When MoZrTa2Si2 [Fmm2, no. 42] is calculated with DFT (PBEsol), the electronic DOS in a window of about ±0.2 eV centered on the Fermi energy is 0.629 states/eV per atom, the G_Hill is 109.7 GPa, the Hill Young's modulus EH is 279.2 GPa, the Drude plasma energy ħω_p averaged over directions is 2.827 eV, the direction-averaged ρλ is 20.82 10⁻¹⁶ Ω m² and the Poisson's ratio from the Hill-averaged bulk and shear moduli is 0.273.
When TaPd6Sn [P4/mmm, no. 123] is calculated with r2SCAN+rVV10, the electronic DOS in a window of about ±0.2 eV centered on the Fermi energy is 0.434 states/eV per atom.
We ran r2SCAN meta-GGA on HfTa2N [P4/nmm, no. 129] and found that its electronic DOS in a window of about ±0.2 eV centered on the Fermi energy is 0.612 states/eV per atom.
We ran r2SCAN+rVV10 on TaNi2In [Fm-3m, no. 225] and found that its electronic DOS in a window of about ±0.2 eV centered on the Fermi energy is 0.541 states/eV per atom and its ⟨vF⟩ is 4.000 10⁵ m/s.
When YAgNiGe2 [I-4m2] is calculated with r2SCAN meta-GGA, the electronic DOS in a window of about ±0.2 eV centered on the Fermi energy is 0.394 states/eV per atom, the Drude plasma energy ħω_p averaged over directions is 4.902 eV, the ωp (basal plane) is 4.328 eV, the intraband plasma energy for polarisation parallel to the c axis is 5.884 eV, the direction-averaged ρλ is 13.54 10⁻¹⁶ Ω m² and the basal-plane ρλ is 17.00 10⁻¹⁶ Ω m².
We ran N12-SX on NbS [P-6m2] (+2% biaxial strain in the (10-10) plane) and found that its electronic DOS in a window of about ±0.2 eV centered on the Fermi energy is 0.505 states/eV per atom, its ⟨vF⟩ is 7.574 10⁵ m/s, its strain-induced change in total energy is 14.72 meV/atom and its mean in-plane stress (negative in compression) is 7.849 GPa.
When Li2B [R-3m, no. 166] (with the lattice vectors of Mg2B) is calculated with DFT (PBEsol), the electronic DOS in a window of about ±0.2 eV centered on the Fermi energy is 0.270 states/eV per atom, the Drude plasma energy ħω_p averaged over directions is 4.695 eV, the ωp (basal plane) is 5.311 eV, the intraband plasma energy for polarisation parallel to the c axis is 3.117 eV, the direction-averaged ρλ is 15.72 10⁻¹⁶ Ω m² and the basal-plane ρλ is 12.55 10⁻¹⁶ Ω m².
We ran HSE06+D3(BJ) on GeSnS3Te [P3m1, no. 156] ((0001) biaxial strain, ε = -1%) and found that its electronic DOS in a window of about ±0.2 eV centered on the Fermi energy is 0.214 states/eV per atom, its strain-induced change in total energy is 1.716 meV/atom and its mean in-plane stress (negative in compression) is -1.293 GPa.